Simulation summary

Task: estimate the DD-r²SCAN result for the point defect As(O) in monoclinic hafnium oxide (space group P21/c, #14) (O site with 4 Hf ligands, mean bond length 2.20 Å, net spin moment 0 μB when the charge is +3 and 1 μB when it is +2, metastable geometry at charge +2) (remark: it has rearranged away from the named sites; one charge is never the lowest (negative U); the host also self-traps holes; such values missed their lab check).
Answer: emission linewidth at 0 K for hole capture by the +2 charge state 0.57 eV

Task: estimate the hybrid DFT (HSE06) result for the point defect Ti(i) in diamond cubic silicon (spin-polarized, total moment 2 μB at charge state +2 and 3 μB at charge state +1) (remark: this level is far from its measurements; such values missed their lab check).
Answer: emission FWHM at 0 K for electron capture in charge state +2 0.09 eV

Q: What does DFT (r2SCAN) give for the point defect Rh(Si) in beta-silicon nitride (spin-polarized, total moment 1 μB at charge state -4 and 0 μB at charge state -5) (remark: an unsure charge correction; such values missed their lab check)?
A: The emission linewidth at 0 K for hole capture by the -5 charge state is 0.52 eV.

Q: What does HISS give for the point defect Cr(Zr) in monoclinic zirconia (spin-polarized, total moment 0 μB at charge state +2 and 1 μB at charge state +1) (remark: the same atoms are lower as another defect; the spin is unsure; a lower electronic state was found; such values missed their lab check)?
A: The emission FWHM at 0 K for electron capture in charge state +2 is 0.55 eV.

Task: estimate the hybrid DFT (HSE06) result for the point defect P(O) in α-alumina (space group R-3c, #167) (spin-polarized, total moment 1 μB at charge state 0 and 0 μB at charge state -1) (remark: such values missed their lab check).
Answer: emission FWHM at 0 K for electron capture in charge state 0 0.73 eV and emission linewidth at 0 K for hole capture by the -1 charge state 0.71 eV

Q: What does DFT (r2SCAN) give for the O(i)–H(i) complex in low quartz (silica) (M_tot = 1 μ_B at q = 0, M_tot = 0 μ_B at q = -1, metastable state at q = -1) (remark: such values missed their lab check)?
A: The emission FWHM at 0 K for electron capture in charge state 0 is 0.79 eV and the emission linewidth at 0 K for hole capture by the -1 charge state is 0.56 eV.

Task: estimate the DD-r²SCAN result for the point defect V(N) in wurtzite gallium nitride (space group P63mc, #186) (spin-polarized, total moment 0 μB at charge state +3 and 1 μB at charge state +2) (remark: one charge is never the lowest (negative U); such values missed their lab check).
Answer: emission FWHM at 0 K for electron capture in charge state +3 0.41 eV

Task: estimate the hybrid DFT (HSE06) result for Ni on C's site in C (space group Fd-3m) (net spin 3 μB at charge -1 and 2 μB at charge -2) (remark: such values missed their lab check).
Answer: emission FWHM at 0 K for electron capture in charge state -1 0.20 eV and emission linewidth at 0 K for hole capture by the -2 charge state 0.23 eV